Simulation summary

MoOCl4 adsorbed on a full inhibitor layer of butanal (bound by butanal → C4H7O* + ½ H2; 5.9 per nm²), less one molecule per cell, on bare Mo(110) (1.54 nm² cell, gas at 10 Pa) was studied in transition-state theory on optB88-vdW//r2SCAN+rVV10 (remark: not checked against measurements; it binds more strongly between the inhibitors; the adsorbed precursor is ionized, so this holds only at about one per cell; with estimated vibrations), where its log10(θ) at adsorption-desorption equilibrium for the intact molecule, 400 °C, reactions ignored equals -0.3. the gas-phase reaction AsH2(OEt) → AsH + EtOH was studied in transition-state theory on r2SCAN-D4//PBE0-D3(BJ) (remark: not checked against measurements; the products need a change of spin), where its lg(k∞/s⁻¹) at T = 200 °C equals -8.7, its lg(k∞/s⁻¹) at T = 300 °C equals -4.8 and its lg(k∞/s⁻¹) at T = 400 °C equals -2.0. A Hf atom (in Br2HHfS; bonded to S and 2 Br, and to 2 O of the surface) of the adsorbed product of the step O-HfBr3* + H2S → O-HfBr2(SH)* + HBr (earlier: HfBr4 binds at O-H and loses Br as HBr) on α-cristobalite SiO2(101) with 4.9 single silanols per nm² (coverage 0.61 per nm²) was studied in r2SCAN+rVV10 (remark: the product may have lower forms), where its d_Hf-S equals 2.47 Å, its shortest Hf–Br bond equals 2.48 Å, its maximum bond distance r_max(Hf–Br) equals 2.52 Å, its minimum Hf–O bond distance to the substrate equals 1.92 Å, its distance from Hf to the farthest surface O atom bonded to it equals 2.35 Å and its height above the topmost non-hydrogen atom of the adsorbate-free surface equals 1.3 Å. The etch step (*Si)(*SiH)2SiH + H(g) → (*SiH)2SiH2 + *Si• (H• breaking the Si-Si back bond) on Si(110), with one H on each top Si atom (1.25 nm² cell) was studied in RPBE//r2SCAN+rVV10 (remark: not checked against measurements), where its product energy relative to the separated reactants equals -0.88 eV. Within PBE0-D3(BJ)//ωB97X-D3(BJ), the gas-phase dissociative ionization e⁻ + n-Si4H10 → SiH3SiHSiH2SiH3⁺ + H + 2 e⁻ (parent molecule: tetrasilane) (remark: not checked against measurements) is found to have an Eth (thermochemical, 0 K) of 10.15 eV. Within optB88-vdW//rev-vdW-DF2, CH₂ on CO-precovered Ir(111) (7.8 CO/nm²) (simulation cell of 1.03 nm² in the surface plane) (remark: the same calculation in rev-vdW-DF2 missed its lab check on clean surfaces; the layer rearranges into a higher form than its reference, and a lower one may exist) is found to have a formation energy (reference species: CH₄(g), H₂(g)) of 1.10 eV. CH₃CH(CH₃)CH(CH₃)CH₃ on Al-terminated RuAl(100) was studied in detailed balance with unit sticking on rev-vdW-DF2 (remark: this method missed its lab check on binding energies), where its desorption rate constant at 200 °C, log10(k/s⁻¹) equals 10.9, its desorption rate constant at 300 °C, log10(k/s⁻¹) equals 11.6 and its desorption rate constant at 400 °C, log10(k/s⁻¹) equals 12.2. a layer of adsorbed C5H5 on a Ru(101̄1) slab (simulation cell of 0.93 nm² in the surface plane) was studied in rev-vdW-DF2 (remark: not checked against measurements; a forced packing, past saturation), where its E_form per adsorbate (mean, 4.3 nm⁻², reference states CH₄(g), H₂(g)) equals 4.48 eV. Within r2SCAN+rVV10, the reaction N-[C4H8O]* + HfCp2Me2 → N-Hf(C5H5)2Me* + [C4H8O]Me* (HfCp2Me2 = bis(cyclopentadienyl)dimethylhafnium) at a full inhibitor layer of butanal (bound by butanal → C4H8O*; 0.9 per nm²) on amorphous Si₃N₄ with surface densities of 4.3 NH₂ and 4.3 NH per nm² (lateral cell area: 1.16 nm²) (remark: not checked against measurements; a structure isn't fully relaxed; from a constrained structure, not a true saddle; its edge-sharing tetrahedra may be unusually reactive; one patch of a glass that a learned potential made; the slab has a lower form) is found to have an apparent barrier (transition state vs. separated reactants) of 3.70 eV and a transition-state energy relative to the adsorbed state of 4.60 eV. Within HSE06 on r2SCAN geometries, an O atom (bonded to 4 In; 3.94 Å from the defect) at interstitial H (charge -1; as a hydroxyl; nearest metals Zn at 2.6 Å, In at 2.7 Å, In at 2.8 Å, In at 3.0 Å and Ga at 3.2 Å) in amorphous oxide with a metal composition of In:Ga:Zn = 2:2:1 (remark: such values missed their lab check; a learned potential made the glass; metals trap two of the electrons, and in HSE06 such forms are almost never as stable as charge +1; includes a lasting rearrangement of the glass) is found to have a ¹⁷O C_Q of -3.36 MHz. the gas-phase dissociative ionization e⁻ + Rh(acac)(C2H4)2 → Rh(C2H4)2 + acac⁺ (rearranged) + 2 e⁻ (acac: acetylacetonato) was studied in PBE0-D3(BJ)//ωB97X-D3(BJ) (remark: not checked against measurements), where its Eth (thermochemical, 0 K) equals 11.99 eV. AlN (wurtzite), In content 8.33% of cation sites ((0001)-oriented film at +2% biaxial strain, single Al₄₄In₄N₄₈ special quasirandom structure, monodomain) was studied in r2SCAN+rVV10, where its clamped-ion term e33^(0) equals -0.37 C/m², its relaxed-ion minus clamped-ion piezoelectric constant e33 equals 2.20 C/m² and its C33 at fixed internal atomic coordinates equals 424 GPa. gaseous Ru(Me-amd)(CO) (name: carbonyl(N,N'-dimethylacetamidinato)ruthenium) was studied in B2GP-PLYP-D3(BJ)//ωB97X-D3(BJ) (remark: not checked against measurements), where its vertical IP equals 6.89 eV, its adiabatic ionization energy (AIE) equals 6.57 eV, its vertical electron affinity equals 0.67 eV, its adiabatic EA equals 1.16 eV and its VDE of the anion equals 1.73 eV. Within PW6B95-D3(BJ)//ωB97X-D3(BJ), the gas-phase reaction HfCl4 + HOSiH2OSiH2OH → Hf(OSiH2OSiH2OH)Cl3 + HCl (second reactant: a molecular model of a pair of neighbouring silanols; surface modeled: silica) (remark: not checked against measurements; the saddle lies below the separated products; a proton relay through the neighboring OH wasn't searched, and can be far lower; another of the model's groups binds in the highest saddle, which may lie too low) is found to have an enthalpy of the singlet transition state relative to the separated reactants at 298 K of -63.8 kJ/mol. The reaction SiH3Me → SiH2Me* + H* (SiH3Me = methylsilane) on non-crystalline Al₂O₃ with 7.2 surface OH groups per square nanometer (lateral cell area: 1.11 nm²) was studied in r2SCAN+rVV10 (remark: one patch of a glass that a learned potential made; the slab has a lower form), where its Bader charge of the reacting O atom at the transition state equals -1.57 e, its Bader charge of the reacting Al atom at the transition state equals 2.57 e, its Bader charge of the reacting Si atom at the transition state equals 2.91 e and its Bader charge of the reacting H atom at the transition state equals -0.77 e. Within r²SCAN, the I2 stacking fault on (0001) in GaN (gallium nitride) (#186) (short-period supercell) is found to have an expansion normal to the fault plane of 0.011 Å. the gas-phase reaction HfCp2Cl2 + HOSiH2OSiH2OH → Hf(OSiH2OSiH2OH)Cp2Cl + HCl (second reactant: a molecular model of a pair of neighbouring silanols; surface modeled: silica) was studied in PBE0-D3(BJ)//ωB97X-D3(BJ) (remark: not checked against measurements), where its 298 K reaction enthalpy equals -9.9 kJ/mol. boron atom replacing sulfur in a free-standing 1T-HfS₂ monolayer was studied in r2SCAN+rVV10 (remark: one charge is never the lowest in HSE06 (negative U); such values missed their lab check), where its charge-state transition level (−/2−) referenced to the VBM equals 1.82 eV, its charge-state transition level (−/2−) under the CBM equals -0.19 eV and its (-1/-2) charge transition level relative to the vacuum level equals -4.89 eV. layered hexagonal ZnO doped with 33.3 cat% Sr, held flat (unstressed, disorder represented by a single Zn₃₂Sr₁₆O₄₈ quasirandom cell) was studied in GGA-PBEsol (remark: not checked against measurements), where its lattice constant a equals 3.629 Å and its unit-cell edge c equals 4.896 Å. Within LAK + Boltzmann transport with a constant mean free path, Ca2In (Pnma) (r2SCAN structure, axes b < a < c) (remark: the same calculation in r2SCAN missed its lab check) is found to have a 295 K ordinary Hall coeff. (low field, B along a, − for electrons, + for holes) of -2.80 ×10⁻¹⁰ m³/C, a low-field Hall coefficient R0 for H ∥ b at T = 295 K of -6.17 ×10⁻¹⁰ m³/C, a 295 K low-field ordinary Hall coefficient (B along c, electrons negative, holes positive) of -0.697 ×10⁻¹⁰ m³/C and an orientationally averaged weak-field ordinary Hall coefficient at 295 K of -3.22 ×10⁻¹⁰ m³/C. B on Si's site next to a vacancy of Si in zinc-blende SiGe (F-43m) (an ordered alloy, charge -1, spin 1, about Cs symmetry, nucleus: Si with 4 Ge at 2.40 to 2.43 Å, 5.74 Å from the atom with the most spin, mean of 2 alike) was studied in r2SCAN on HSE06 geometries, where its net unpaired spin inside the atomic Voronoi polyhedron equals 0.057 electrons. Within harmonic transition-state theory on rev-vdW-DF2, the decomposition of adsorbed MoO₂(HBr)N to adsorbed MoO₂N and HBr over the Mo/N-terminated (001) surface of β-Mo₂N (remark: this method missed its lab check on barriers; only an estimate, as no saddle converged; a reactant or product has no intact minimum) is found to have a log10 of the backward rate constant in site⁻¹ s⁻¹ at 300 °C and unit coverages of 10.9. Within r²SCAN, an O atom (bonded to 3 In and 1 Zn at 1.95 to 2.43 Å) in amorphous indium zinc oxide with an atomic In:Zn ratio of 5:1 (pristine structure from quench run 1) (remark: such values missed their lab check; a learned potential made the glass) is found to have a ¹⁷O C_Q of 3.79 MHz and an EFG asymmetry parameter η of 0.46. the gas-phase dissociation GaMe2I → GaMeI + CH3 was studied in ωB97M-V//ωB97X-D3(BJ) (remark: not checked against measurements), where its energy required to break the bond at T = 0 K equals 3.14 eV.